Calculated properties

| crystal | space group | system | theory | remark | result | expt. |
|---|---|---|---|---|---|---|
| BeP₂ | I4₁/amd | (211) facet | r2SCAN+rVV10 | - | work function Φ 4.88 eV | - |
| HoCoSi₂ | Cmcm | (131) facet, non-spin-polarized | r2SCAN | - | surface energy 1.55 J m-2 | - |
| TmMnGe | Pnma | - | r2SCAN | 4f moments left out | highest magnetic moment on any atom 3.80 μ_B; magnetic polarization J 0.00 T; Fermi-level spin polarization magnitude 0.00 %; energy change from FM to the most stable non-FM ordering -78 meV per magnetic atom | - |
| Mg7Al22O40 | Cm | - | r2SCAN | - | modulus of rigidity 112 GPa; elastic modulus (E) 284 GPa | - |
| Mg₂SnF₆ | P3̄1m | - | HSE06 | - | calculated energy gap 5.45 eV | - |
| epsilon1-Cu₃Ge | - | - | r2SCAN, for the best-conducting or the mean polarisation | - | lowest plasmon energy (best-conducting or mean polarization) 17.28 eV | - |
| ErMn₂Ge₂ | I4/mmm | - | r2SCAN | 4f moments left out | magnetic moment 0.00 μB/atom | - |
| hexagonal TaSi₂ | - | - | r2SCAN | - | E_f -0.45 eV atom⁻¹ | formation enthalpy -28.466 kcal/mol (298 K) |
| Sc₆GeSe₅ | C2/m | - | r2SCAN | - | spectral bandwidth of optical hyperbolicity 0.00 eV; CIELAB chroma C*ab 9; L* 58; CIE a* -8; CIELAB b* -5; smallest principal plasma frequency ħω_p 3.83 eV | - |
| PbNiF₆ | R3̄ | (011̄5) facet | r2SCAN+U | - | surface energy 0.56 J m-2 | - |
| Hg₅Pb | Pmmn | (120) facet | PBEsol | - | surface energy 0.33 J m-2 | - |
| Ni₂V₂O₇ | P2₁/c | - | r2SCAN+U | without scattering by spins | a-axis lattice thermal conductivity κ_lat at room temperature (r2SCAN+U, phonon BTE) 7.70 W/m-K; κ_lat,b (300 K, BTE, r²SCAN+U) 8.86 W/m-K; κL along c at room temperature (r2SCAN+U, phonon BTE) 8.46 W/m-K; r2SCAN+U Boltzmann-transport lattice thermal conductivity κl along the highest-κ direction at room temperature 8.88 W/m-K; directionally averaged isotopically pure lattice thermal conductivity κ_lat at room temperature from the Boltzmann transport equation with r²SCAN+U 8.44 W/m-K | - |
| InNbS2 | P-6m2 | - | r2SCAN | - | ρ 5.41 g/cc; signed distance to the hull of all other phases (positive above) -17 meV atom⁻¹; cohesive energy per atom 4.73 eV atom⁻¹; electronic DOS g(EF) 0.38 per eV per atom | - |
| ScTiB₄ | P6/mmm | - | r2SCAN | - | magnetic moment 0.00 μB/atom | - |
| MgNiGe₂O₆ | R3 | temperature: 300, grain: 50 | Boltzmann equation in r2SCAN+U | - | average frequency-normalised phonon broadening at room temperature from r2SCAN+U Boltzmann transport calculations 1.20 %; relative contribution of phonon coherences to the lattice thermal conductivity at room temperature (BTE, r2SCAN+U) 1.85 % | - |
| Ag₂CuAsO₄ | P1 | - | r2SCAN with independent particles and HSE06's gap | - | polarization anisotropy of the absorption onset 0.08 eV; ε∞ (IPA) 5.56; photovoltaic efficiency limit for an absorber thickness of 500 nm 16.1 %; α(589 nm) 15.75 per μm | - |
| hexagonal La₂O₂S | P3̄m1 | - | r2SCAN | - | r2SCAN-BTE phonon thermal conductivity at room temperature, maximised over all directions 11.72 W/m-K | - |
| Ba₃Ge₆O₉N₄ | P3 | - | r2SCAN | - | cell volume per atom 15.6 Å3/atom | - |
| Sr₂Sc₂Ge₂O | I4/mmm | - | HSE06 | - | Λ50 at room temperature (phonon BTE, HSE06) 31.0 nm; fraction of the scattering of heat-carrying phonons arising from four-phonon (4ph) processes in an HSE06 Boltzmann transport calculation at room temperature 7.2 % | - |
| Zr₃TiO₈ | Fmm2 | non-spin-polarized | HSE06 | - | calculated energy gap 5.19 eV | - |
| CuCd₂BS₄ | I4̄ | temperature: 300, mass of: Cd, mass: 200.6 | Boltzmann equation in r2SCAN, with Cd's mass set to 200.6 | - | wave-like tunneling fraction of the lattice thermal conductivity at room temperature from the Boltzmann transport equation in r2SCAN with the mass of one element altered 3.00 %; four-phonon contribution to the total scattering rate of heat-carrying phonons at room temperature with one element's mass modified (BTE, r2SCAN) 11.0 %; phonon MFP at 50% κL accumulation at room temperature from the r2SCAN BTE with the atomic mass of one element modified 132.9 nm; lattice thermal conductivity along the a axis at room temperature from the Boltzmann transport equation in r2SCAN with the atomic mass of one element changed 3.77 W/m-K; phonon thermal conductivity along the b axis at room temperature from r²SCAN Boltzmann transport calculations with the mass of one atomic species modified 3.77 W/m-K; c-axis lattice thermal conductivity at room temperature from the Boltzmann transport equation in r2SCAN with the atomic mass of one element altered 2.65 W/m-K | - |
| HoAlO3 | Pnma | (120) surface | r2SCAN | - | surface energy 1.90 J m-2 | - |
| ScTi₂N₃ | P3̄m1 | element: N, hole: whole | r2SCAN, with a whole hole | - | first inflection point of the N K-edge with a full core hole 397.4 eV; N K-edge first-peak energy with a full core hole 398.8 eV; N K-edge XANES first-peak cross section (full core hole) 1.507 Mb; position of the most intense feature in the nitrogen K-edge spectrum calculated with a full 1s hole 398.8 eV | - |
| Pt3ZnB | Cmcm | (021) surface | r2SCAN | perhaps lowered by a distortion | surface energy 1.48 J m-2 | - |
| Mn₃PaO₆ | P1 | - | harmonic phonons (r2SCAN, with PBEsol+U's Born charges) | - | lowest zone-center optical phonon frequency from r2SCAN (imaginary modes shown as negative) 127 cm-1; r2SCAN maximum zone-center phonon frequency without the nonanalytic correction 622 cm-1; softest cell-doubling zone-boundary phonon in r2SCAN (imaginary frequencies given as negative) 57 cm-1; max. imag. phonon freq. (r2SCAN, listed as negative, 0 if none) 0 cm-1; highest frequency in the r²SCAN phonon dispersion 654 cm-1; r²SCAN mean phonon frequency 307 cm-1 | - |
| Ti3Pd4Zn4 | C2/m | - | r2SCAN | - | E_f -0.38 eV atom⁻¹ | - |
| Sc7BCl12 | R3 | - | r2SCAN | - | E_f -2.14 eV atom⁻¹ | - |
| Ca4IrO6 | R-3c | - | r2SCAN, with independent particles | - | film k at 365 nm 0.25; thin-film refractive index (n) at λ = 365 nm 2.29 | - |
| Ag | - | - | r2SCAN | - | compression modulus 103 GPa | bulk modulus 100 GPa (approximate value) |
| monoclinic Fe₂(SO₄)₃ | - | - | r2SCAN+U | - | highest magnetic moment on any atom 4.06 μ_B; magnetic polarization J 0.00 T; energy change from FM to the most stable non-FM ordering -16 meV per magnetic atom | ordered moment 4.52 μB (monoclinic, for Fe, 4.2 K, both Fe sites constrained equal, powder neutron diffraction) |
| Hf₃Ni₄Ge₄ | Immm | - | r2SCAN | - | magnetic moment 0.00 μB/atom | - |
| VMoAs2 | Pmc21 | - | r2SCAN, for the best-conducting or the mean polarisation | above a zero of ε1 at 5.08 eV that is too damped to count | lowest plasmon energy (best-conducting or mean polarization) 21.34 eV | - |